Calculated properties

crystal & symmetry & case & functional & remark & median energy of optical transitions [eV] \\
\hline
ScN & P42/mnm & - & SCAN & - & 6.210 \\
Be8CoIrAl2 & P-4m2 & 2 + 2 superlattice & HSE06+BSE & - & 2.734 \\
PbSeS & P2/m, #10 & (1,1) superlattice & HSE06 & - & 4.527 \\
Cs3Rb3TeSe5 & P31m, #157 & (2,2) superlattice & r²SCAN & - & 6.167 \\
Mg2SnGeO6 & C2/m & 1 + 1 superlattice & PBEsol & - & 9.163 \\
Y2TaNbO8 & I-4 & 1 + 1 superlattice & HSE06 & - & 10.17 \\
Al2SeSBrCl & Pm & 2 + 2 superlattice & CAM-B3LYP & doubtful: the k-mesh, or the interpolation on it, may be too coarse & 12.08 \\
SnGeSe4 & I-4 & 1 + 1 superlattice & PBEsol & - & 4.161 \\